At the optPBE-vdW level, Ge substituting for Si in Mg3Si2 (space group P4/mbm) (1 in 16) (remark: doubtful: it includes the strain energy of another functional's geometry) shows a ΔE_sub of -0.22 eV.
According to DFT-PBEsol, Al4GaB7P12 (space group P3m1) (middle dopant pair) (remark: doubtful: the reference from which the result counts may be unsound) has a binding energy Eb of the defect pair (negative for attraction) of -0.534 eV.
According to DFT-PBEsol, TiCrC (space group R3m) has a second-order elastic constant C44 of -13.00 GPa.
According to DFT-HSE06, NbNi (space group P4/nmm) has a compression modulus of 210 GPa.
According to DFT-r2SCAN, an I_Br center in Sr2CuO2Br (space group R-3m) (substituted fraction x = 1/4) has a ΔE_sub of 0.86 eV.
At the SCAN0 level, a Gd_Ti center in monoclinic Ba2TiO4 (substituted fraction x = 1/4) shows a calculated HOMO-LUMO energy gap ΔEHL of 2.980 eV, a M_tot per cell of 6 Bohr magnetons and a maximum atom-resolved spin moment of 6.872 Bohr magnetons.
At the MS0 level, Ce4Pd8CuPtGa6 (space group I-42m) (remark: doubtful: it includes the strain energy of another functional's geometry) shows a ΔHf of -0.80 eV per atom.
According to PBEsol+D3(BJ), a Cd_In center (6-fold site) in In3S4 (space group I41/amd) (substituted fraction x = 1/12) (remark: doubtful: it includes the strain energy of another functional's geometry) has a ΔE_sub of -0.48 eV.
According to SCAN+rVV10, a Cl_F center in Fr2NaRhF6 (space group Fm-3m) (substituted fraction x = 1/18) has a calculated width of the largest electronic gap close to EF of 2.493 eV and a calculated HOMO-LUMO energy gap ΔEHL of 2.493 eV.
At the optPBE-vdW level, Y2GaSn2 (space group C2/m) shows a density of states within about 0.4 eV of the Fermi energy of 0.544 states/eV per atom.
According to DFT-r2SCAN, ScHfAg (space group Pnma) has an a-axis length of 6.390 Å, a b-axis length of 3.191 Å, a lattice constant c of 12.26 Å, a crystal density of 8.804 g/cm^3, an average nearest-neighbor distance ⟨dNN⟩ of 2.986 Å and a shortest interatomic distance of 2.967 Å.
According to DFT-r2SCAN, Mg3ZnGa2P2N8 (space group P1) has a V/N of 10.9 Å3/atom.
According to DFT-HSE06, a two-dimensional structure of AgCoCl3 has a calculated width of the largest electronic gap close to EF of 2.974 eV, a calculated HOMO-LUMO energy gap ΔEHL of 2.974 eV and a maximum atom-resolved spin moment of 2.549 Bohr magnetons.
At the DFT-PBEsol level, the (100) Sr2Zn3As2O2 surface (space group I4/mmm) (8.1 Å thick film) shows a conduction band minimum below the vacuum level of 3.35 eV.
At the SevenNet-0 (machine-learned potential) level, a Ni_Cu center in YCu4Al2 (space group I4/mmm) (substituted fraction x = 1/16) shows a ΔE_sub of -0.34 eV.
At the DFT-r2SCAN level, BaCaP2 (space group P-6m2) shows a V/N of 29.1 Å3/atom.